Simulation summary

Calculations on the recoil ejection of Ga(OH) from the surface of GaAs(110) with OH on all top-layer Ga sites and H on all top-layer As sites, one per site (kick along the outward normal to the group Ga(OH) as a whole, which has 3 Ga-As bonds to the surface and whose Ga lies 1.94 Å below the highest atom, 1.35 nm² cell at 0 K, one trajectory after a recoil of 6.641 eV) with r2SCAN molecular dynamics (remark: may be off, as the trajectory didn't conserve energy well) yield an outward normal displacement Δz of Ga(OH) at 167.8 fs of 3.50 Å and an outward normal displacement Δz of Ga(OH) at 232.3 fs of 4.00 Å.